crystal; system; theory; remark; ΔE of reaction with adsorbates at infinite separation [eV]
dissociation of adsorbed CCHCHCHC(C)CHC into adsorbed CCHC(C)CHCHCC and H on CN-precovered Ru(0001) (2.0 CN per nm²); 1.02 nm² surface supercell; r²SCAN+rVV10//rev-vdW-DF2; not checked against measurements; 0.41